{"formula": "Ga₂Ir₃Ti", "sg": "P4/mmm", "case": "at 5 gigapascals", "xc": "SevenNet-l3i5 (machine-learned potential)", "elastic constant C44 [GPa]": 44.90, "Voigt-Reuss-Hill Poisson ratio ν_VRH": 0.407, "longitudinal sound speed in the polycrystalline material [km s⁻¹]": 4.601, "S-wave velocity of the polycrystalline material [km s⁻¹]": 1.819, "Debye temperature derived from elastic moduli [K]": 252.4}
{"formula": "NaP3O8", "sg": "C2/m", "xc": "HSE06", "theoretical E_g (direct) [eV]": 6.989, "median ħω of optical transitions [eV]": 15.48}
{"formula": "AsMn₃", "sg": "Pm3̄n", "xc": "PBEsol+DMFT", "highest long-lived on-site d-electron moment in the paramagnetic (PM) phase [μ_B]": 1.348, "largest instantaneous d-shell moment m_inst [μ_B]": 2.358, "quasiparticle mass enhancement 1/Z": 2.882}
{"formula": "RhRu₅", "sg": "C2/m", "case": "biaxially strained by +2.4% in the (001) plane", "xc": "WC", "density of states within about 0.4 eV of the Fermi energy [states/eV per atom]": 0.951}
{"formula": "PbPt₆Ta", "sg": "Amm2", "xc": "HSE12", "theoretical band gap [eV]": 0.00}
{"formula": "Ir₃Te₄", "sg": "R3̄m", "case": "biaxially strained by +1.6% in the (112̄0) plane", "xc": "r2SCAN", "atomic volume [Å3/atom]": 24.3}
{"formula": "zirconium(II) chloride (ZrCl₂)", "sg": "Fmm2", "xc": "HSE06+D3", "theoretical E_g (direct) [eV]": 2.079}
{"formula": "AlLaO₆Ru₂", "sg": "R3", "case": "in the LaScRu₂O₆ lattice", "xc": "r2SCAN", "density of states within about 0.2 eV of the Fermi energy [states/eV per atom]": 0.431, "spin polarization near the Fermi level [%]": -99.97, "maximum atom-resolved spin moment [μ_B]": 1.060}
{"formula": "Zr2Si5C4Ge3", "sg": "R3m", "case": "at 1 GPa", "xc": "r2SCAN", "a [Å]": 3.201, "c-axis length [Å]": 74.48, "density [g/cm³]": 4.439, "avg. NN distance r_NN [Å]": 2.089, "mean first-shell distance at the Zr site [Å]": 2.163}
{"formula": "B2 CoFe", "xc": "PBEsol+SOC", "net magnetic moment μ [μ_B/atom]": 2.24, "expt.": "saturation moment per atom = 2.4 μB (nearly complete atomic order)"}
{"formula": "NiW₇", "sg": "Im3̄m", "xc": "WC", "density of states within about 0.2 eV of the Fermi energy [states/eV per atom]": 0.671}
{"formula": "FeGeNi₆", "sg": "P4/mmm", "case": "ε_[001] = +0.8%, uniaxial", "xc": "SCAN", "net magnetic moment μ [μ_B/atom]": 0.79}
{"formula": "Ru2PtNiAl4", "sg": "P4mm", "xc": "TM", "density of states within about 0.2 eV of the Fermi energy [states/eV per atom]": 0.424}
{"formula": "Co₂Si₂V", "sg": "I4/mmm", "case": "in the Co₂ZrSi₂ lattice", "xc": "MS1", "theoretical band gap [eV]": 0.00}
{"formula": "Ir2PtNiSi4", "sg": "Amm2", "xc": "LDA", "density of states within about 0.2 eV of the Fermi energy [states/eV per atom]": 0.294}
{"formula": "Co₄RuZr", "sg": "F4̄3m", "case": "biaxially strained by +1% in the (001) plane", "xc": "PBEsol+DMFT", "highest long-lived on-site d-electron moment in the paramagnetic (PM) phase [μ_B]": 0.581, "largest instantaneous d-shell moment m_inst [μ_B]": 1.565, "quasiparticle mass enhancement 1/Z": 1.786}